DFT results

crystal; symmetry; system; theory; remark; result
cadmium niobium vanadium oxide CdNbVO6; Amm2; -; SCAN; -; me* 2.37 mₑ
zirconium nickel silicide ZrNiSi; P4/nmm; (001) face, 19.0 Å film; HSE06; -; WF 3.1 eV
Al2 As4 B1 In2 P1; Cm; -; HSE06; -; calculated VBM–CBM gap 1.0 eV
2H-VSe2; -; 2D sheet, 2 layers; HSE06+D3(BJ); doubtful; calculated VBM–CBM gap 0.6 eV
Hf3 S7 Se3 Sn2; P3m1; antimony-on-selenium substitution (Sb_{Se}) (site 3 of 3), 1 in 9; rVV10; -; ΔE_sub 1.4 eV
lead zirconium titanium oxide Pb2ZrTiO6; P4mm; neutral oxygen-site vacancy (V_{O}) (next to 2 Ti), 30-atom cell; PBE0; doubtful; calculated largest energy gap near the Fermi level 1.904 eV
Al1 In6 P1 Sb6; P1; -; HSE06; -; "calculated largest energy gap near the Fermi level 0.686 eV; calculated E_gap (HOMO-LUMO) 0.686 eV"
Pt1 S1 Si1; Pca2_1; -; PBEsol; -; ε(0) 20
intermetallic ScPd2In2; P-3m1; -; r2SCAN; -; near-Fermi-level density of states (DOS, window half-width ≈ 0.2 eV) 0.339 states/eV per atom
Sc2Se3; P-3m1; sheet, 3 layers; HSE06+D3; -; ionisation energy 7.0 eV
intermetallic PtPdAgAl; P4mm; germanium-on-aluminum substitution (Ge_{Al}), 1 in 8; r2SCAN; -; ΔE_sub 1.7 eV
As1 Sn2 Te1; R3m; phosphorus-on-arsenic substitution (P_{As}), 1 in 7; r²SCAN+SOC; -; near-Fermi-level density of states (DOS, window half-width ≈ 0.4 eV) 0.428 states/eV per atom
intermetallic YCu4Ga6; P-6m2; aluminum-on-gallium substitution (Al_{Ga}) (12-fold site), 1 in 18; HSE06; -; near-Fermi-level density of states (DOS, window half-width ≈ 0.4 eV) 0.275 states/eV per atom
Pt2Se3Te; C2/m; sheet, 1 layer; r²SCAN+rVV10; -; EA 4.4 eV
intermetallic Y4Ir4Ga; C2/m; neutral gallium-on-iridium antisite (Ga_{Ir}) (10-fold site), 27-atom cell, from the pure elements; PBEsol; -; E_f 0.6 eV
intermetallic La4Cu3Bi8; P-4m2; -; PBEsol; -; near-Fermi-level density of states (DOS, window half-width ≈ 0.4 eV) 0.411 states/eV per atom